First-principles data

* Cd3Na (Fm-3m, cubic), (101) surface plane: r2SCAN+rVV10 E_vac − EF 2.89 eV
* Se5Ti (Cmcm, orthorhombic): HSE06 with spin-orbit coupling HSE06 band gap including spin–orbit coupling 0.12 eV
* B2Fe3 (P4/mbm, tetragonal): r2SCAN+DMFT at 600 K with a fixed double counting, paramagnetic, with an assumed rate for phonons DMFT resistivity at 600 K 98 μΩ cm, thermopower at 600 K from DMFT -0.8 μV/K
* kesterite Cu2GeS4Zn: strained cells' stresses (r2SCAN) longitudinal modulus used as AMSET input 133 GPa
* Mg2Mo3O8 (P63mc): phonons at Γ and the response to a field (r2SCAN+U) DC dielectric constant specified in the AMSET settings 11.3, effective polar optical phonon energy 73 meV
* Cu2BeSnTe4 (I-4): hybrid DFT (HSE06) theoretical band gap 0.76 eV
* CFe6Mo6 (Fd-3m, cubic): DFT (r2SCAN) theoretical density 9.13 g/cc, energy above the convex hull of competing phases 68 meV/atom, cohesive energy per atom 5.30 eV atom⁻¹, density of states at the Fermi energy 0.72 per eV per atom
* double perovskite BiLuO6Sr2, (11-1) surface plane: DFT (r2SCAN) E_surf 1.19 J/m²